When the dissociation of adsorbed SiClF3 into adsorbed SiClF2 and adsorbed F on the Si-terminated (021) surface of ZrSi2 (c < a < b setting) is calculated with RPBE//rev-vdW-DF2 (remark: the saddle is mainly another motion than the bond's breaking; the reactant is unbound in this method, so this means little), the activation barrier from the adsorbed reactant is 0.65 eV.

When the reaction Rh(acac)3* → Rh(acac)2* + acac* on Rh(211) precovered with 5.6 O per nm² (1.78 nm² cell, acac: acetylacetonate) is calculated with r²SCAN+rVV10//rev-vdW-DF2 (remark: the same calculation in rev-vdW-DF2 missed its lab check on clean surfaces' barriers; DFT didn't follow the whole path; the slab's lower magnetic state isn't used), the activation barrier from the adsorbed reactant is 1.11 eV.

When NiCl2* → NiCl* + Cl* on Al/Ni-terminated NiAl(110) with 5.3 preadsorbed C2H5 per nm² (slab area 0.94 × 10⁻¹⁴ cm² per cell) is calculated with optB88-vdW//rev-vdW-DF2 (remark: the same calculation in rev-vdW-DF2 missed its lab check on clean surfaces' barriers; the layer rearranges into a lower form than its reference; the layer has a lower arrangement that the search missed; the saddle has no imaginary mode on a rigid slab; counts from the reactant's rearranged layer; the top may be too high, as its layer is in a higher form than the reactant's), the activation barrier from the adsorbed reactant is 0.34 eV.

We ran optB88-vdW//rev-vdW-DF2 on the reaction ZrCpCl2* → ZrCl2* + (Cp)* on Al-terminated D023-ZrAl3(110) (remark: the same calculation in rev-vdW-DF2 missed its lab check; only an estimate, as no saddle converged) and found that its activation barrier from the adsorbed reactant is 1.60 eV.